Calculated properties

| crystal | symmetry | theory | band gap of a free layer in HSE06 [eV] |
|---|---|---|---|
| triclinic Th2HfZr3Se6S6 | P1 | the single-layer tool (HSE06, on r²SCAN+rVV10's structure) | 2.24 |